Calculations on the step along [1-11] on the (110) surface of MoSi2 (C11b structure, unreconstructed, one layer high) with LDA on rescaled PBEsol geometries (remark: not checked against measurements; not resolved from the numerical error) yield a step interaction parameter A (E_int/L = A/w² for step length L and terrace width w) of 75 meV Å.